First-principles data

## Ba2HfZrN4 (space group I-4)
DFT-LDA results
average high-frequency dielectric constant: 6.688
direction-averaged n(0): 2.586
linear birefringence (e-ray index minus o-ray index): -0.125

## Nb2 Te6 Zr1 (space group P-31m), using the ZrTi$_{2}$Te$_{6}$ cell parameters
rVV10 results
wavenumber of the lowest-lying optical phonon at the Brillouin zone centre (negative if imaginary): 60.90 cm⁻¹